DFT results

- a-SiO2/mostly crystalline HfO2 interface with a 75/25 Cs/Mg mixed-oxide layer: r2SCAN meta-GGA (remark: a learned potential made the glass) Δt (thickness added to the stack) 3.334 Å, per-cation energy referenced to the corresponding crystalline oxide -1.215 eV